{"compound": "amorphous As0.3Te0.25Se0.45", "method": "r²SCAN+rVV10", "remark": "a learned potential made the glass; its conductivities tend to be high", "minimum thermal conductivity at 300 K (Cahill-Pohl model) [W/(m K)]": 0.24, "Cahill-Pohl minimum thermal conductivity at high temperature [W/(m K)]": 0.25, "compressional wave velocity [km/s]": 2.14, "transverse speed of sound [km/s]": 1.13}
{"compound": "amorphous Sn0.67Al0.33O1.835", "method": "r²SCAN+rVV10", "remark": "a learned potential made the glass", "minimum thermal conductivity at 300 K (Cahill-Pohl model) [W/(m K)]": 1.1, "Cahill-Pohl minimum thermal conductivity at high temperature [W/(m K)]": 1.3, "compressional wave velocity [km/s]": 6.01, "transverse speed of sound [km/s]": 3.16}
{"compound": "amorphous Si27Sb8As7Se58", "method": "r²SCAN+rVV10", "remark": "a learned potential made the glass; its conductivities tend to be high", "minimum thermal conductivity at 300 K (Cahill-Pohl model) [W/(m K)]": 0.29, "Cahill-Pohl minimum thermal conductivity at high temperature [W/(m K)]": 0.29, "compressional wave velocity [km/s]": 2.43, "transverse speed of sound [km/s]": 1.32}
{"compound": "amorphous Ti0.48Ta0.25Nb0.07Te0.2O2.16", "method": "r²SCAN+rVV10", "remark": "a learned potential made the glass", "minimum thermal conductivity at 300 K (Cahill-Pohl model) [W/(m K)]": 0.84, "Cahill-Pohl minimum thermal conductivity at high temperature [W/(m K)]": 0.91, "compressional wave velocity [km/s]": 4.37, "transverse speed of sound [km/s]": 2.37}
{"compound": "amorphous silicon lanthanum aluminum oxynitride (La/(Si+La+Al) = 0.35, Al/(Si+La+Al) = 0.13, N/(N+O) = 0.37)", "method": "r²SCAN+rVV10", "remark": "a learned potential made the glass", "minimum thermal conductivity at 300 K (Cahill-Pohl model) [W/(m K)]": 0.98, "Cahill-Pohl minimum thermal conductivity at high temperature [W/(m K)]": 1.1, "compressional wave velocity [km/s]": 5.59, "transverse speed of sound [km/s]": 3.01}
{"compound": "amorphous Ta0.63Ga0.37O2.13", "method": "r²SCAN+rVV10", "remark": "a learned potential made the glass", "minimum thermal conductivity at 300 K (Cahill-Pohl model) [W/(m K)]": 0.78, "Cahill-Pohl minimum thermal conductivity at high temperature [W/(m K)]": 0.84, "compressional wave velocity [km/s]": 4.07, "transverse speed of sound [km/s]": 2.27}
{"compound": "amorphous Ti0.62Nb0.23Sc0.1Zr0.05O2.065", "method": "r²SCAN+rVV10", "remark": "a learned potential made the glass", "minimum thermal conductivity at 300 K (Cahill-Pohl model) [W/(m K)]": 1.1, "Cahill-Pohl minimum thermal conductivity at high temperature [W/(m K)]": 1.3, "compressional wave velocity [km/s]": 5.96, "transverse speed of sound [km/s]": 3.18}
{"compound": "amorphous Si0.92Ca0.08O1.92", "method": "r²SCAN+rVV10", "remark": "a learned potential made the glass", "minimum thermal conductivity at 300 K (Cahill-Pohl model) [W/(m K)]": 1.1, "Cahill-Pohl minimum thermal conductivity at high temperature [W/(m K)]": 1.3, "compressional wave velocity [km/s]": 6.09, "transverse speed of sound [km/s]": 3.57}
{"compound": "amorphous Ge7S55Te38", "method": "r²SCAN+rVV10", "remark": "a learned potential made the glass; its conductivities tend to be high", "minimum thermal conductivity at 300 K (Cahill-Pohl model) [W/(m K)]": 0.28, "Cahill-Pohl minimum thermal conductivity at high temperature [W/(m K)]": 0.28, "compressional wave velocity [km/s]": 2.34, "transverse speed of sound [km/s]": 1.26}
{"compound": "amorphous Ge0.15As0.16Te0.69", "method": "r²SCAN+rVV10", "remark": "a learned potential made the glass; its conductivities tend to be high", "minimum thermal conductivity at 300 K (Cahill-Pohl model) [W/(m K)]": 0.24, "Cahill-Pohl minimum thermal conductivity at high temperature [W/(m K)]": 0.24, "compressional wave velocity [km/s]": 2.18, "transverse speed of sound [km/s]": 1.18}
{"compound": "amorphous hafnium scandium oxynitride (Sc/(Hf+Sc) = 0.48, N/(N+O) = 0.5)", "method": "r²SCAN+rVV10", "remark": "a learned potential made the glass", "minimum thermal conductivity at 300 K (Cahill-Pohl model) [W/(m K)]": 1.0, "Cahill-Pohl minimum thermal conductivity at high temperature [W/(m K)]": 1.1, "compressional wave velocity [km/s]": 5.49, "transverse speed of sound [km/s]": 2.84}
{"compound": "amorphous As0.2Sb0.11Te0.69", "method": "r²SCAN+rVV10", "remark": "a learned potential made the glass; its conductivities tend to be high", "minimum thermal conductivity at 300 K (Cahill-Pohl model) [W/(m K)]": 0.24, "Cahill-Pohl minimum thermal conductivity at high temperature [W/(m K)]": 0.24, "compressional wave velocity [km/s]": 2.20, "transverse speed of sound [km/s]": 1.17}
{"compound": "amorphous Hf0.5Al0.37Ta0.13O1.88", "method": "r²SCAN+rVV10", "remark": "a learned potential made the glass", "minimum thermal conductivity at 300 K (Cahill-Pohl model) [W/(m K)]": 1.0, "Cahill-Pohl minimum thermal conductivity at high temperature [W/(m K)]": 1.1, "compressional wave velocity [km/s]": 5.14, "transverse speed of sound [km/s]": 2.68}
{"compound": "amorphous Si78Zr22 oxynitride with 55% N", "method": "r²SCAN+rVV10", "remark": "a learned potential made the glass", "minimum thermal conductivity at 300 K (Cahill-Pohl model) [W/(m K)]": 1.3, "Cahill-Pohl minimum thermal conductivity at high temperature [W/(m K)]": 1.6, "compressional wave velocity [km/s]": 7.50, "transverse speed of sound [km/s]": 4.18}
{"compound": "amorphous Zn54Ga46 oxide", "method": "r²SCAN+rVV10", "remark": "a learned potential made the glass", "minimum thermal conductivity at 300 K (Cahill-Pohl model) [W/(m K)]": 0.97, "Cahill-Pohl minimum thermal conductivity at high temperature [W/(m K)]": 1.1, "compressional wave velocity [km/s]": 5.14, "transverse speed of sound [km/s]": 2.64}
{"compound": "amorphous Si35Ge29Se36", "method": "r²SCAN+rVV10", "remark": "a learned potential made the glass; its conductivities tend to be high", "minimum thermal conductivity at 300 K (Cahill-Pohl model) [W/(m K)]": 0.53, "Cahill-Pohl minimum thermal conductivity at high temperature [W/(m K)]": 0.56, "compressional wave velocity [km/s]": 3.96, "transverse speed of sound [km/s]": 2.30}